DFT results

## monoclinic ZrO2 (P21/c), Ti on Zr's site, charge +2, spin 1, about C1 symmetry, nucleus: Zr with 7 O at 2.02 to 2.33 Å, 2.33 Å from the atom with the most spin
HSE06 hybrid DFT results
remark: a lower, rearranged state exists
net spin within the atom's Voronoi cell: -0.020 electrons
s-projected spin magnetization within the atom's PAW sphere: -0.004 electrons
p contribution to the site's PAW-sphere spin magnetisation: -0.001 electrons
N_d↑ − N_d↓ in the atom's PAW sphere: -0.015 electrons

## rutile SnO2 (P42/mnm), vacancy of Sn, charge -2, spin 1, about Ci symmetry, nucleus: Sn with 6 O at 1.97 to 2.11 Å, 3.41 Å from the atom with the most spin, mean of 2 alike
r2SCAN on HSE06 geometries results
remark: this charge is never the stable one
net spin within the atom's Voronoi cell: 0.000 electrons

## diamond cubic silicon (Fd-3m, #227), Hf interstitial, charge +2, spin 1, about C3v symmetry, nucleus: Si with 4 Si at 2.33 to 2.36 Å, 4.85 Å from the atom with the most spin, mean of 3 alike
HSE06 hybrid DFT results
remark: the ground state is unsure
net spin within the atom's Voronoi cell: 0.011 electrons
s-projected spin magnetization within the atom's PAW sphere: 0.002 electrons
p contribution to the site's PAW-sphere spin magnetisation: 0.002 electrons
N_d↑ − N_d↓ in the atom's PAW sphere: 0.001 electrons

## baddeleyite-type hafnia, Ti interstitial, charge -1, spin 1/2, about C1 symmetry, nucleus: Hf with 7 O at 2.10 to 2.30 Å and 1 Ti at 2.51 Å, 2.51 Å from the atom with the most spin
r2SCAN on HSE06 geometries results
net spin within the atom's Voronoi cell: 0.070 electrons